Computed values

With optB86b-vdW, we obtain for D019 Ir3W a density of electronic states g(E) within roughly 0.4 eV on either side of the Fermi level of 0.572 states/eV per atom. Calculations on the V(Al)⁰ defect in Al3CuLa3Si2 (P31m) (27-atom cell) with HSE03 yield a density of electronic states g(E) within roughly 0.4 eV on either side of the Fermi level of 0.390 states/eV per atom. With DFT-r2SCAN, we obtain for the V(N)⁰ defect (next to 3 Ga and 1 Y) in AlGa6N8Y (P-42m) (32-atom cell, from the pure elements) an E_form of 3.1 eV. With vdW-DF2, we obtain for the (110) surface of TiTa2C2 (C2/c) (17.7 Å film) (remark: doubtful: it includes the strain energy of another functional's geometry) a surface energy per unit area of 2.7 J/m^2. Calculations on the V(Ga)⁰ defect (site 1 of 4) in AsGa4N3 (Pmn2_1) (32-atom cell, from the pure elements) with DFT-PBEsol yield an E_form of 4.3 eV. With r2SCAN+SOC, we obtain for Zn substituting for Pt in Pt3Cu4 (R3) (8.33% Zn) a density of electronic states g(E) within roughly 0.4 eV on either side of the Fermi level of 0.502 states/eV per atom. Calculations on the (1 0 0) face of o-FeLuO3 (8.3 Å film) with DFT-HSE06 yield a magnetic moment of 1.0 μ_B/atom. With PET-OMAD-S (machine-learned potential), we obtain for the Cu(Au) defect in Au2Ga2Zn (P6_3/mmc) (1 in 12) a substitution energy of 0.5 eV. Calculations on the O(i)⁰ defect in BiSbSe3 (Pmn2_1) (40-atom cell, from the pure elements) with TPSS (remark: doubtful: it includes the strain energy of another functional's geometry) yield an E_form of -0.6 eV. Calculations on the (0 0 1) face of BaPdSi (P2_13) (13.3 Å film) with DFT-PBEsol yield a density of electronic states g(E) within roughly 0.2 eV on either side of the Fermi level of 0.494 states/eV per atom. Calculations on the (1 0 0) face of NPtV3 (C2/m) (13.2 Å film) with DFT-r2SCAN yield a WF of 4.9 eV. Calculations on FeO5PZn (P-1) with AM05 yield a maximum local spin moment of 3.741 μB.